harmonic transition-state theory on optB88-vdW//rev-vdW-DF2 gives dissociation of adsorbed NH3 into NH2* and H* on Si-terminated NiSi2(111) (remark: the same calculation in rev-vdW-DF2 missed its lab check on barriers) a log10 k_fwd (s⁻¹) at 200 °C of 5.0, a log10 k_fwd (s⁻¹) at 300 °C of 6.2, a log10 k_fwd (s⁻¹) at 400 °C of 7.1, a log10 of the reverse reaction rate per site in s⁻¹ at unit coverages and 300 °C of 1.7 and a log10 of the reactive sticking coefficient at 300 °C of -3.3.
CCSD(T)//ωB97X-D3(BJ) predicts that neutral loss of CO on electron ionization of gaseous IrBr(CO) (products: IrBr⁺ + CO + 2 e⁻) (remark: not checked against measurements) has a thermodynamic energy threshold E_thr at 0 K of 11.29 eV.
HSE06 on r2SCAN geometries gives an In atom (bonded to 6 O; 3.85 Å from the defect) at an O vacancy holding two H (charge +2; as one H on metal and a hydroxyl; the missing O was bonded to 2 In and 2 Ga; nearest metals Ga at 2.0 Å, In at 2.2 Å, Ga at 2.2 Å, In at 2.7 Å and Ga at 3.4 Å) in indium gallium oxide (amorphous, 3 In per 1 Ga) (remark: such values missed their lab check, which had only other elements; a learned potential made the glass) a C_Q (e²qQ/h) of ¹¹⁵In of -220 MHz.
vdW-DF2 gives EtSH adsorbed on bare CoSi2(111), ending in a Si-Co-Si trilayer (coverage 0.91 per nm², intact) (remark: not checked against measurements) an adsorbate binding energy Eb (more negative = stronger binding) of -0.41 eV.
r2SCAN+rVV10 gives a free-standing (100) film of 6 cation layers cut from brookite (Pbca) TiO2 (indexed on a 9.2 × 5.4 × 5.1 Å cell, with 1 NH3 taken up on each face per 28 Å² cell) (remark: not checked against measurements) a Δd_1,2/d_bulk (cation layers counted from the surface, average of both surfaces) of -2.5 %, a Δd_2,3/d_bulk (cation layers counted from the surface, average of both surfaces) of -0.1 % and a Δd_3,4/d_bulk (cation layers counted from the surface, average of both surfaces) of -0.8 %.
ωB97X-D3(BJ) gives gaseous RuCl(NH2)⁺ (quartet, cation of: amidochlororuthenium) an interatomic distance d(Ru-Cl) of 2.129 Å, an interatomic distance d(Ru-N) of 1.829 Å and a Cl–Ru–N angle of 112 °.
rev-vdW-DF2 gives the reaction WBr5* + Si* → WBr4* + SiBr* on Si-terminated tetragonal WSi2(112) (remark: this method missed its lab check; further bonds break past the saddle) an activation barrier from reactants adsorbed at infinite separation of 0.85 eV.
DFT-PBEsol predicts that the band of the wag of H bonded to two Si (mixed with the rock of SiH2 bonded to Ge and Si; wag of SiH2 bonded to Si; one mode per cell) at the reacting site after the step Si2H6(g) → Si2H5* + H* (at the two atoms of one dimer (bare Si and bare Ge)) on clean (2 × 1) Si(001) surface (2.4 nm² cell) (remark: not checked against measurements; the product may have lower forms; rough, from few k-points) has a total in-plane IR intensity per cell (both components added) of 75 km/mol.